Computed values

When Zr3Fe8Cu (space group R3m) is calculated with r2SCAN with spin-orbit coupling, self-consistent, the magnetic anisotropy energy density K calculated self-consistently with r²SCAN is -0.15 MJ/m³ and the E_MCA per magnetic atom (self-consistent r2SCAN+SOC) is -0.019 meV.
We ran r²SCAN on Mg2Te3O8 (space group C2/c) and found that its density is 4.89 g/cm³, its formation energy with respect to competing phases is -27 meV atom⁻¹ and its E_coh is 4.28 eV atom⁻¹.